Simulation summary

## SrLaAgSeS2 (space group Cmcm), holes
r2SCAN with spin–orbit coupling results
largest ratio of power factor to scattering time at 300 K: 9.5 ×10¹⁰ W/(m K² s)
largest ratio of power factor to scattering time at 600 K: 22 ×10¹⁰ W/(m K² s)
largest ratio of power factor to scattering time at 900 K: 31 ×10¹⁰ W/(m K² s)

## HfTi<sub>2</sub>Ni<sub>2</sub>Pd<sub>2</sub>As<sub>4</sub> (space group Pm), free carriers (electrons)
HSE06 with spin–orbit coupling results
Seebeck coefficient S at T = 600 K and doping concentration 1e+18 cm⁻³: -10 μV/K
Seebeck coefficient S at T = 600 K and doping concentration 1e+19 cm⁻³: -11 μV/K
Seebeck coefficient S at T = 600 K and doping concentration 1e+20 cm⁻³: -23 μV/K
Seebeck coefficient S at T = 600 K and doping concentration 1e+21 cm⁻³: -56 μV/K

## C4H6CuN8 (space group P21/c)
r2SCAN+rVV10 and HSE06 results
electronic dielectric constant: 2.77
lattice contribution to the permittivity ε<sub>latt</sub>: 1.60
n: 1.66
birefringence magnitude: 0.386
reflectivity below the band gap: 0.062
clamped-ion polarisability: 18.1 Å³ per formula unit

## Ba<sub>4</sub>O<sub>3</sub>F<sub>2</sub> (space group C2/m), p-type conduction
r2SCAN with spin–orbit coupling results
remark: The holes are so heavy that they may hop rather than move in bands, which the calculation assumes
Seebeck coefficient S at T = 900 K and doping concentration 1e+18 cm⁻³: 795 μV/K
Seebeck coefficient S at T = 900 K and doping concentration 1e+19 cm⁻³: 596 μV/K
Seebeck coefficient S at T = 900 K and doping concentration 1e+20 cm⁻³: 398 μV/K
Seebeck coefficient S at T = 900 K and doping concentration 1e+21 cm⁻³: 198 μV/K

## scheelite-type NdAsO<sub>4</sub>
r2SCAN results
highest polar LO phonon frequency: 890 1/cm

## calcium tin telluride Ca<sub>5</sub>SnTe<sub>6</sub> (space group C2/m)
r2SCAN+rVV10 and r2SCAN results
wavenumber of the most intense infrared band: 161 1/cm
intensity of the strongest infrared line: 820 km/mol
ΣI_IR: 3520 km/mol
highest polar LO phonon frequency: 221 1/cm

## Ca<sub>3</sub>ZnGe<sub>5</sub>O<sub>14</sub> (space group P321)
r2SCAN results
remark: signs depend on the cell's orientation
Pockels tensor component r<sub>11</sub>: 3.10 pm/V
Pockels tensor component r<sub>41</sub>: -1.89 pm/V

## CuMgPtO4 (space group Imma)
r2SCAN results
pressure dependence ∂ν<sub>i</sub>/∂P of the highest-frequency vibration: 5.1 cm-1/GPa
mode Grüneisen parameter of the highest-frequency phonon: 1.20
lowest mode Grüneisen parameter γ<sub>i</sub>, excluding modes below 50 cm-1: -0.8
bulk modulus: 146 GPa

## chromium fluoride CrF<sub>5</sub> (space group Pbcm)
r2SCAN+U+rVV10 and HSE06 results
total (electronic + ionic) dielectric constant: 5.1

## two-layer pseudowollastonite (CaSiO<sub>3</sub>)
r2SCAN results
rms vibrational amplitude of O in the a direction at 298 K: 0.102 Å
O rms displacement from equilibrium along b, ⟨u_b²⟩^(1/2), at 298 K: 0.104 Å
u<sub>rms</sub>,∥c(O, 298 K): 0.096 Å

## copper tungsten oxide Cu<sub>2</sub>WO<sub>4</sub> (space group P-1), free carriers (electrons)
HSE06 with spin–orbit coupling results
remark: The electrons are so heavy that they may hop rather than move in bands, which the calculation assumes
Seebeck coefficient S at T = 300 K and doping concentration 1e+18 cm⁻³: -702 μV/K
Seebeck coefficient S at T = 300 K and doping concentration 1e+19 cm⁻³: -503 μV/K
Seebeck coefficient S at T = 300 K and doping concentration 1e+20 cm⁻³: -306 μV/K
Seebeck coefficient S at T = 300 K and doping concentration 1e+21 cm⁻³: -117 μV/K

## strontium phosphide SrP<sub>2</sub> (space group P2<sub>1</sub>/c)
r2SCAN results
average LO phonon energy: 22 meV

## SrDy2S4 (space group Pnma), at 600 K
r2SCAN results
lattice component of thermal conductivity (κ<sub>l</sub>): 1.2 W/mK
κ<sub>L</sub> (isotopically pure): 1.2 W/mK
lattice thermal conductivity of a polycrystal with 100 nm grains: 0.98 W/mK
phonon thermal diffusivity: 0.71 mm²/s
isochoric heat capacity per unit volume: 1.66 MJ/(m³ K)
C<sub>v</sub>-weighted anharmonic phonon linewidth as % of frequency: 4.9

## EuCrO4 (space group I41/amd)
PBEsol+U results
remark: without LO-TO splitting
maximum zone-center phonon frequency (no LO-TO splitting): 909 1/cm

## Mg2Al2Te2S3 (space group P-3m1), holes
HSE06 with spin–orbit coupling results
Seebeck coefficient S at T = 600 K and doping concentration 1e+18 cm⁻³: 497 μV/K
Seebeck coefficient S at T = 600 K and doping concentration 1e+19 cm⁻³: 301 μV/K
Seebeck coefficient S at T = 600 K and doping concentration 1e+20 cm⁻³: 128 μV/K
Seebeck coefficient S at T = 600 K and doping concentration 1e+21 cm⁻³: 34 μV/K

## Li-Hg-Pb compound Li<sub>2</sub>HgPb<sub>5</sub> (space group Cmcm), mercury 4f core state, reference: mercury, in space group 166
r2SCAN results
binding energy with respect to E<sub>F</sub>: 100.21 eV
XPS chemical shift: 0.31 eV
initial-state BE shift: 0.43 eV
relaxation contribution to the binding energy shift: -0.12 eV